[HSE06 on r²SCAN geometries] Ga-Zn-O in the amorphous phase (Ga:Zn at. ratio 5:1), O atom (bonded to 3 Ga at 1.83 to 1.89 Å) (the lower in coupling of 2 such), no defects, quench #6 (remark: such values missed their lab check; a learned potential made the glass): oxygen-17 quadrupolar coupling C_Q = 6.01 MHz